{"compound": "β-Si3N4(0001) surface with OH and NH densities of 6.0 and 6.0 per nm², after 5.3 HF per nm² were adsorbed", "system": "cell area 1.50 nm²", "method": "r2SCAN+rVV10", "remark": "a rebuilt layer, which a real surface needn't reach; the starting surface has a lower form", "q_F from Bader charge analysis, averaged over added F with 1 Si in the first coordination shell [e]": -0.88, "average F–Si bond length of added F bonded to 1 Si [Å]": 1.594}
{"compound": "diamond-cubic Ge", "system": "(S(Ge) + Bi(Ge)) complex, at the measured lattice, charge -1, atom: Ge with 1 S at 2.27 Å and 3 Ge at 2.42 to 2.49 Å, 2.3 Å from the defect", "method": "r2SCAN ΔSCF", "remark": "such values missed their lab check; one k-point can split like atoms by about 0.3 eV", "Ge 2p core-electron binding energy shift (ΔCEBE) relative to the pristine lattice [eV]": 0.16, "initial-state component of the germanium 2p XPS chemical shift, referenced to the defect-free host [eV]": 0.14, "final-state contribution to the Ge 2p core-level shift relative to the perfect crystal [eV]": 0.02}
{"compound": "a-GaZnO (Ga:Zn = 1:1)", "system": "Zn atom (with a share of the trapped electrons; neighbours O at 1.95, 1.98 and 2.03 Å; nearest metal Zn at 2.48 Å; 2.08 Å from the defect) at an O vacancy (charge 0; the missing O was bonded to 1 Ga and 3 Zn; nearest metals Zn at 1.4 Å, Zn at 1.8 Å, Zn at 2.1 Å, Ga at 2.2 Å and Ga at 3.5 Å)", "method": "r²SCAN", "remark": "such values missed their lab check; a learned potential made the glass", "zinc-67 quadrupolar coupling C_Q [MHz]": 23.1, "η_Q": 0.62}
{"compound": "single Re atom on free-standing ML 1T-PtS2 with a top-bottom S vacancy pair at the shortest possible separation", "method": "rev-vdW-DF2 on r2SCAN+rVV10 geometries", "remark": "not checked against measurements; may not be converged; the empty opening is metastable; a trap on the path costs more to leave", "penetration barrier through the sheet from the landing site [eV]": 0.54}
{"compound": "wurtzite AlN", "space_group": "P6_3mc, hexagonal", "system": "(N(i) + Si(Al)) complex, charge +1, spin 1/2, about Cs symmetry, nucleus: N with 1 N at 1.35 Å, 1 Si at 1.70 Å and 3 Al at 2.17 to 2.24 Å, part of the defect and with the most spin", "method": "r2SCAN on HSE06 geometries", "quadrupolar coupling constant C_Q for nitrogen-14 [MHz]": -4.44, "Voronoi spin population of the atom [electrons]": 0.475}
{"compound": "the reaction SiH2Cl2* → SiHCl2* + H* on Co/Si-terminated CoSi(100) precovered with 1.3 iPr-amd per nm²", "system": "1.56 nm² cell, iPr-amd: N,N'-diisopropylacetamidinate", "method": "harmonic transition-state theory on optB88-vdW//rev-vdW-DF2", "remark": "the same calculation in rev-vdW-DF2 missed its lab check on clean surfaces' barriers", "base-10 logarithm of the per-site reverse rate constant in s⁻¹ at 300 °C and unit coverages": 10.2, "base-10 logarithm of the reaction probability per incident gas molecule at 300 °C, if not blocked by the layer": 0.0}
{"compound": "loss of one F atom from adsorbed AlFI to the surface, forming AlI* and F*, on Al-terminated Ni2Al3(10-11)", "method": "harmonic transition-state theory on r2SCAN+rVV10//rev-vdW-DF2", "remark": "the same calculation in rev-vdW-DF2 missed its lab check on barriers", "200 °C forward rate constant, log10(k/s⁻¹)": 9.7, "300 °C forward rate constant, log10(k/s⁻¹)": 10.1, "400 °C forward rate constant, log10(k/s⁻¹)": 10.4, "base-10 logarithm of the per-site reverse rate constant in s⁻¹ at 300 °C and unit coverages": 7.0}
{"compound": "Ga_Cd-doped wurtzite CdS (P63mc, 2.78% of Cd sites, 5.5×10²⁰ cm⁻³)", "system": "periodically arranged neutral impurities, cell dimensions from r2SCAN+rVV10 for the undoped crystal, no spin-orbit interaction", "method": "HSE06 on r2SCAN geometries", "remark": "not checked against measurements", "Fermi level position above the CBM [eV]": 0.957}
{"compound": "α-cristobalite SiO2(101) surface with 4.9 single silanol groups/nm²", "system": "reaction O-Si(NMe2)3* + H2O → O-Si(NMe2)2(OH)* + HNMe2 (co-reactant's ligand exchange; following O-H* + Si(NMe2)4 → O-Si(NMe2)3* + HNMe2; the grafted Si is bonded to one O of the surface), simulation cell of area 1.63 nm²", "method": "r2SCAN+rVV10", "remark": "this method missed its lab check on barriers", "energy barrier relative to the adsorbed reactants [eV]": 1.12, "relative energy of the TS (separated reactants = 0) [eV]": 0.39, "reverse barrier height measured from the adsorbed product state [eV]": 1.19}
{"compound": "pristine Mo(110)", "system": "band of the symmetric Mo-C stretch of CH bonded to two C and two Mo (mixed with the Mo-C stretch of CH bonded to two C and Mo; skeletal bend at CH bonded to two C and two Mo; one mode per cell) at the reacting site before the step C5H5* → C5H4* + H* (earlier: Cp is adsorbed alone), simulation cell of 1.1 nm²", "method": "rev-vdW-DF2", "remark": "not checked against measurements", "per-cell infrared absorption intensity for light polarized normal to the surface [km/mol]": 0.1}
{"compound": "amorphous Ga2O3", "system": "O atom (bonded to 3 Ga at 1.86 to 1.92 Å) (the higher in coupling of 2 such), pristine, quenched model 6", "method": "r²SCAN", "remark": "such values missed their lab check; a learned potential made the glass", "C_Q (e²qQ/h) of ¹⁷O [MHz]": 5.98, "η_Q": 0.20}
{"compound": "monoclinic ZrO2", "space_group": "P21/c", "system": "Si on Zr's site next to interstitial O, charge -2, at a 3-fold site of O, C1 symmetry, local vibrational mode: the 2nd highest of 3", "method": "PBEsol at r2SCAN's lattice", "remark": "its lab check passed, but had no case like this", "harmonic vibrational frequency (72-site supercell, single k-point) [1/cm]": 886}